Calculated properties

AlAu(010) surface (Pnma), 8.8 Å slab; HSE (remark: doubtful: it includes the strain energy of another functional's geometry); γ_surf 1.18 J/m²
ZnSc2(100) surface (Pnma), 6.1 Å slab; PET-OMAD-S (machine-learned potential); γ_surf 1.47 J/m²
CrGeO4(110) surface (I41md), 4.4 Å slab; GGA-PBEsol; γ_surf 1.12 J/m²
Sc4Pt2Ag (R-3m), (10-11) surface, 7.9 Å film; GGA-PBEsol; γ_surf 1.50 J/m²
ZnTi2N(10-10) surface (P63/mmc), 5.2 Å slab; r²SCAN; γ_surf 2.14 J/m²
AlCo2U2(100) surface (P4/mbm), 3.5 Å slab; GAM (remark: doubtful: it includes the strain energy of another functional's geometry); γ_surf 2.19 J/m²
ordered Zr0.5Ti0.5C(11-20) surface (R-3m), 9.5 Å slab; GGA-PBEsol; γ_surf 3.55 J/m²
CoRu2Sc3(101) surface (P4/mmm), 11.9 Å slab; r²SCAN; γ_surf 2.26 J/m²
Ni2Pt2W(110) surface (C2/m), 9.5 Å slab; r²SCAN; γ_surf 2.73 J/m²
LaZn4 (Cmcm), (100) surface, 9.4 Å film; r²SCAN; γ_surf 1.12 J/m²
Pb2SrTe3(11-20) surface (P-3m1), 11.5 Å slab; LDA (remark: doubtful: it includes the strain energy of another functional's geometry); γ_surf 0.56 J/m²
La9Ga4 (I4/m), (101) surface, 14.0 Å film; GGA-PBEsol; γ_surf 0.96 J/m²